Computed values

Y$_2$SbSe (C2/m) / HSE06 / volume: 26.8 Å³/atom